At the DFT (PBEsol) level, antifluorite Li2Te (space group Fm-3m) shows a νH of 0.222, a longitudinal sound speed in the polycrystalline material of 3.869 km/s, an aggregate shear-wave velocity VS of 2.312 km/s and a Debye temperature from elastic wave velocities of 270.5 K.

At the HSE06 hybrid DFT level, trigonal GeSSe (space group P3m1) (-1.5% strain along [0001], no Poisson relaxation) shows a computed energy band gap of 0.7 eV.